DFT results

cubic ordered Hg0.25Cd0.75Te (No. 215)
functional: r2SCAN
logarithmic average phonon frequency ω_log at 0.1 holes per atom in r2SCAN: 3.7 meV

tetragonal Ag2HgSiS4 (No. 121)
functional: r2SCAN
logarithmic average phonon frequency ω_log at 0.1 holes per atom in r2SCAN: 8.3 meV